Computed values

- PdNi3 (R-3m), (10-10) surface plane, 4.4 Å film: SOGGA workfunction 4.90 eV
- RhSn2 (Fm-3m), (110) surface, 11.2 Å film: r²SCAN+SOC workfunction 4.55 eV
- HfTe (P4/nmm), 2D sheet, 1 layer: HSE06+D3(BJ) workfunction 3.32 eV
- ZrCuSn (Pnma), (010) surface plane, 6.5 Å film: r²SCAN workfunction 4.20 eV